Calculated properties

compound  symmetry  method  remark  result
I₆Li₂Zr  R3̄, #148  r2SCAN+D3(BJ)  -  hole effective mass m_h* harmonically averaged over directions 0.694 mₑ
Ag₂BInS₄  I4̄, #82  MVS  -  hole effective mass m_h* harmonically averaged over directions 0.824 mₑ
Sr2In2Si2PN5  P1  r2SCAN+SOC  -  hole effective mass m_h* harmonically averaged over directions 1.666 mₑ
Ag₂BaMgO₈V₂  P3̄, #147  DFT-r2SCAN  doubtful  hole effective mass m_h* harmonically averaged over directions 2.244 mₑ
InN₄Sc₂Y  I4̄m2, #119  EV93  -  hole effective mass m_h* harmonically averaged over directions 0.430 mₑ
Ag₂CsO₈P₂Sc  P3̄m1, #164  DFT-PBEsol  doubtful  hole effective mass m_h* harmonically averaged over directions 4.516 mₑ
Ca₃S₄Sr  Cmmm, #65  DFT-PBEsol  -  hole effective mass m_h* harmonically averaged over directions 0.477 mₑ; G_Hill 39.58 GPa; E_VRH 97.12 GPa; ν (Hill average) 0.227; speed of sound (longitudinal, polycrystalline) 6.132 km s⁻¹; polycrystalline transverse sound velocity 3.645 km s⁻¹
F₄O₂Rb₂Te  I4/m, #87  r2SCAN+D3(BJ)  doubtful  hole effective mass m_h* harmonically averaged over directions 5.274 mₑ
BaBiBrMg  R3̄m, #166  DFT (LDA)  -  hole effective mass m_h* harmonically averaged over directions 0.288 mₑ
As₂Mg₆NP  Fm3̄m, #225  DFT-r2SCAN  -  hole effective mass m_h* harmonically averaged over directions 0.221 mₑ
AgAlHg₂S₄  I4̄2m, #121  DFT-PBEsol  doubtful  hole effective mass m_h* harmonically averaged over directions 1.085 mₑ
Tl2Ga2SSe3  R3m  r2SCAN+D3(BJ)  -  hole effective mass m_h* harmonically averaged over directions 0.350 mₑ
AsBi₂Mg₂P  C2, #5  DFT-r2SCAN  -  hole effective mass m_h* harmonically averaged over directions 0.198 mₑ
Mg₂S₂SeZn  Cmc2₁, #36  DFT-HSE06  -  hole effective mass m_h* harmonically averaged over directions 0.631 mₑ; G_Hill 22.62 GPa; E_VRH 60.31 GPa; ν (Hill average) 0.333; speed of sound (longitudinal, polycrystalline) 5.392 km s⁻¹; polycrystalline transverse sound velocity 2.699 km s⁻¹
Rb2Pt  Fm-3m  TPSS  doubtful  hole effective mass m_h* harmonically averaged over directions 6.943 mₑ
HISTi  R3m, #160  TASK  -  hole effective mass m_h* harmonically averaged over directions 1.111 mₑ
AlCaCl₄F₂In  C2, #5  DFT (LDA)  -  hole effective mass m_h* harmonically averaged over directions 2.372 mₑ; mixing enthalpy with respect to P312 CaInAlF₆ and P312 CaInAlCl₆ -17.51 meV per atom
AlGa₃O₁₀Sr₄  Fmm2, #42  r2SCAN+rVV10  doubtful  hole effective mass m_h* harmonically averaged over directions 1.454 mₑ
CdCuInS₃  Cm, #8  HISS  doubtful  hole effective mass m_h* harmonically averaged over directions 0.494 mₑ
CaMgRb₂Sb₂  P4̄m2, #115  DFT-r2SCAN  doubtful  hole effective mass m_h* harmonically averaged over directions 0.889 mₑ
As₃Cd₂CsMg₂  Pmmm, #47  DFT-r2SCAN  -  hole effective mass m_h* harmonically averaged over directions 0.339 mₑ
S₂Se₄Sn₂Zr  P3m1, #156  TASK  -  hole effective mass m_h* harmonically averaged over directions 0.654 mₑ
B₂NP  Pmc2₁, #26  DFT-PBEsol  -  hole effective mass m_h* harmonically averaged over directions 0.268 mₑ; G_Hill 217.3 GPa; E_VRH 498.4 GPa; ν (Hill average) 0.147; Vickers hardness (empirical model) 32.82 GPa
AlHSnSr  P3m1, #156  DFT-PBEsol  doubtful: two programs disagree under PBEsol  hole effective mass m_h* harmonically averaged over directions 0.699 mₑ
Cd₂GeP₄Si  I4̄, #82  GLLB-SC  -  hole effective mass m_h* harmonically averaged over directions 0.296 mₑ
SiGeS2Se2  P21  rVV10  doubtful  hole effective mass m_h* harmonically averaged over directions 1.570 mₑ
KBaGaO3  C2/m  PBEsol+D3(BJ)  doubtful  hole effective mass m_h* harmonically averaged over directions 1.657 mₑ
GeMg₂P₄Si  I4̄, #82  DFT (LDA)  -  hole effective mass m_h* harmonically averaged over directions 0.321 mₑ
Ag₂HPS₄  P1, #1  DFT-r2SCAN  -  hole effective mass m_h* harmonically averaged over directions 1.250 mₑ; G_Hill 10.47 GPa; E_VRH 27.90 GPa; ν (Hill average) 0.333; speed of sound (longitudinal, polycrystalline) 3.264 km s⁻¹
Cs2PbCl6  P-3m1  DFT-r2SCAN  doubtful  hole effective mass m_h* harmonically averaged over directions 2.528 mₑ
CdH₆Pt  R3̄, #148  mBEEF  -  hole effective mass m_h* harmonically averaged over directions 0.442 mₑ
H₆Mg₂Pb  P4/mmm, #123  DFT-r2SCAN  doubtful  hole effective mass m_h* harmonically averaged over directions 1.037 mₑ